Compound	Space group	System	Functional	Remark	Result
clean (10$\bar{1}$0)-oriented GaN surface	-	surface N atom (bonded to H and 3 Ga; level with the adsorbate-free surface's top heavy atom) beside reacted acetic acid (split into C2H3O2 (on Ga) and H (on N)), θ = 1.01 nm⁻²	PBEsol ΔSCF on r²SCAN+rVV10 geometries	its lab check passed, but had no case like this; other products may be lower	N 1s BE (vs. E$_{vac}$ of the adsorbate-free surface, one-point calibration to experiment) 403.08 eV; N 1s binding energy shift relative to the substrate peak 1.00 eV
AgAuCd$_{2}$	Fm$\bar{3}$m	geometry optimized at the r²SCAN level	r2SCAN	the lattice has imaginary phonons at 295 K in one or more functionals	average Fermi velocity 15.2 ×10⁵ m/s
Mo	Im-3m	H migration by the interstitial mechanism, no tunneling	r²SCAN + harmonic transition-state theory	this method missed its lab check on activation energies	diffusion coefficient ratio D(²H)/D(¹H) at 100 °C 0.64; diffusion coefficient ratio D(²H)/D(¹H) at 400 °C 0.70; diffusion coefficient ratio D(²H)/D(¹H) at 800 °C 0.71
monoclinic gallium oxide	-	C atom occupying an O lattice site, at the O site with 3 Ga neighbors (average distance 1.91 Å), spin moment 0 μB in the +2 charge state and 1 μB in the +1 charge state, with the +1 charge state in a metastable structure	HSE06 + one-dimensional multiphonon theory	one charge is never the lowest (negative U); from an extrapolated curve; such values missed their lab check badly, and real capture can be far faster	σ$_{n}$ (direct multiphonon, 300 K, q = +2) 6e-14 cm²; σ$_{n}$ (direct multiphonon, 150 K, q = +2) 1.3e-13 cm²; σ$_{n}$ (direct multiphonon, 450 K, q = +2) 3.6e-14 cm²; direct multiphonon rate coefficient for electron capture at T = 300 K into the defect with initial charge q = +2 1.4e-06 cm³/s; activation energy of the electron capture cross-section near 300 K, charge state +2 -0.03 eV
amorphous In-Ga-Zn-O (In:Ga:Zn = 1:2:1)	-	O atom (bonded to 1 In and 2 Zn; 2.92 Å from the defect) at an O vacancy holding one H (charge -1; as H on metal; the missing O was bonded to 1 Ga and 3 Zn; nearest metals Zn at 1.7 Å, Zn at 1.8 Å, Zn at 2.3 Å, Ga at 2.8 Å and In at 3.5 Å)	r2SCAN	not checked against measurements; a learned potential made the glass; metals trap two of the electrons, and in HSE06 such forms are almost never as stable as charge +1; without the cell's charged background, about 0.2 eV higher per unit of positive charge; with the core hole its sign may differ	ΔE$_{B}$(O 1s, initial state) with respect to the pristine-film O average -0.37 eV; O 1s binding energy shift in the initial-state approximation, relative to the same atom without the defect 0.36 eV
gas-phase reaction GaHEt2 → GaHEt + Et	-	-	PBE0-D3(BJ)	-	d(Ga-C) to the leaving ligand in the reactant 1.968 Å; total Wiberg-Mayer bond index to the leaving ligand 0.89; relaxed force constant of the dissociating bond 222 N/m; net Bader charge on the leaving group in the reactant -0.41 e; non-ZPE-corrected dissociation energy to fragments in their unrelaxed geometries 334 kJ/mol
[Ru(C$_{2}$H$_{3}$O$_{2}$)$_{2}$(H$_{2}$O)$_{4}$]⁺ dissolved in water	-	octahedral, doublet, ligand bound by 2 carboxyl O; ligand, in any protonation state: acetate	ωB97M-V/SMD//B3LYP-D4 with 12 explicit outer waters	-	total intrinsic atomic orbital (IAO) charge on the outer waters 0.37 e
a C dangling bond (backed by three Si) near the interface of SiO2 on the polar faces of 4H-SiC	-	0.8 Å into the 4H-SiC from interface 2, the C face, (000-1), of 4H-SiC against SiO2, total charge 0, reaction: among the atoms of C• + HCl, a step that breaks Cl-H and forms Si-Cl and O-H	LC-ωPBE	one path at one site in one model; not checked against measurements	ΔE$_{rxn}$ 1.28 eV
InGaZnO4	P2/m	Se on O's site, with its cations ordered, on the O site with 2 Ga + 2 Zn neighbours at a mean 2.03 Å, net spin 1 μB at charge +1 and 0 μB at charge 0, in a metastable form at charge 0	HSE06 + one-dimensional multiphonon theory	one charge is never the lowest (negative U); depends on where the coupling is taken; such values missed their lab check badly, and real capture can be far faster	hole trapping cross-section at 300 K, direct multiphonon mechanism, trap charge 0 before capture 4.1e-16 cm²; hole trapping cross-section at 150 K, direct multiphonon mechanism, trap charge 0 before capture 2.9e-16 cm²; hole trapping cross-section at 450 K, direct multiphonon mechanism, trap charge 0 before capture 6.1e-16 cm²; direct multiphonon rate coefficient for hole capture at T = 300 K into the defect with initial charge q = 0 3.4e-09 cm³/s; thermal activation energy of σ$_{p}$ near 300 K, hole capture by the defect in charge state 0 0.02 eV
NiSi(010) (Pnma, b < a and b < c) with 7.1 Br atoms per nm² adsorbed on the clean surface	-	removal of one surface atom as Ni(g), 1.13 nm² surface cell	rev-vdW-DF2//r²SCAN+rVV10	not checked against measurements; a rebuilt layer, which a real surface needn't reach; an upper bound; the starting surface has a lower form	E$_{rem}$, lowest value among the sites found, any ligands sourced from the surface 5.64 eV
O_i at the asymmetric 64° GB (8 $\bar{9}$ 1 12)/(3 2 $\bar{5}$ $\bar{1}$8), hcp Ru	-	site ranked 134 of 159 by stability with a machine-learned interatomic potential (1 = most stable), 0.8 solute atoms/nm²	r²SCAN + Landauer transport	this method missed its lab check on pure metals' clean boundaries	ΔRA relative to the clean boundary 0.068 fΩ m²; RA 0.760 fΩ m²; average reflection probability R for electrons incident from the (8 $\bar{9}$ 1 12) grain 55.9 %; average reflection probability R for electrons incident from the (3 2 $\bar{5}$ $\bar{1}$8) grain 57.6 %; Landauer conductance per unit cross-sectional area 0.7467 ×10¹⁵ S/m²
4H-silicon carbide	P6$_{3}$mc	interstitial H, Δμ$_{i}$ = 0 for all elements, relative to the elemental phases	HSE06	a lower state may be missing; not checked against measurements	formation energy for E$_{F}$ in the middle of the band gap 2.22 eV; stable charge state q at midgap E$_{F}$ 1 e; formation energy in the +1 charge state with the Fermi level at the valence band maximum 0.65 eV; formation energy in the -1 charge state with the Fermi level at the valence band maximum 4.19 eV